Simulation summary

DFT-HSE06 run on bixbyite In2O3, defect pair of substitutional N on the O site and substitutional Ti on the In site, charge +1, spin 1/2, on the In site with 6 O at a mean 2.19 Å, about C1 symmetry, nucleus: In with 5 O at 2.09 to 2.20 Å and 1 N at 2.50 Å, 2.5 Å from the atom with the most spin (remark: this charge is never the stable one; the isotropic part lacks core polarization) finished: Fermi contact hyperfine parameter a of ¹¹⁵In = -203 MHz, ¹¹⁵In dipolar hyperfine coupling T (A∥ = A_iso + 2T) = 10.9 MHz
DD-PBE0 on HSE06 geometries run on zinc-blende InP [F-43m], substitutional Si on the P site, charge 0, spin 1/2, about Cs symmetry, nucleus: In with 3 P at 2.55 to 2.59 Å and 1 Si at 2.56 Å, 2.56 Å from the atom with the most spin, mean of 2 alike (remark: sensitive to the k-mesh; the isotropic part lacks core polarization) finished: Fermi contact hyperfine parameter a of ¹¹⁵In = -41.7 MHz, ¹¹⁵In dipolar hyperfine coupling T (A∥ = A_iso + 2T) = 8.35 MHz